Calculated properties

compound; symmetry; case; functional; remark; isotropic ²⁹Si hyperfine coupling a [MHz]; axial ²⁹Si hyperfine coupling b (A∥ = a + 2b) [MHz]
4H-SiC; P63mc; carbon-site chlorine complexed with interstitial fluorine, 4H polytype, charge +1, spin 1/2, on the hexagonal site of C, about C1 symmetry, nucleus: Si with 3 C at 1.83 to 1.84 Å, 1 Cl at 2.55 Å and 1 Si at 2.63 Å, with the most spin; PBEsol on HSE06 geometries; the isotropic part lacks core polarization; -73.0; -35.9
Si-I; -; single vacancy complexed with interstitial lithium, charge +1, spin 1, about C3v symmetry, nucleus: Si with 4 Si at 2.35 to 2.36 Å, 3.69 Å from the atom with the most spin, mean of 6 alike; DD-PBE0 on HSE06 geometries; the isotropic part lacks core polarization; -6.81; -2.21